Simulation summary

Task: estimate the r2SCAN result for Ir (Fm-3m) (in shear on (111) along [1-10], other stresses relaxed) (remark: past the first instability in r2SCAN).
Answer: distance between the Ir-Ir neighbours that the load stretches most (at 12.2% shear strain) 2.889 Å, distance between the Ir-Ir neighbours that the load stretches most (at 14% shear strain) 2.922 Å, distance between the Ir-Ir neighbours that the load stretches most (at 15.8% shear strain) 2.958 Å and distance between the Ir-Ir neighbours that the load stretches most (at 17.5% shear strain) 2.996 Å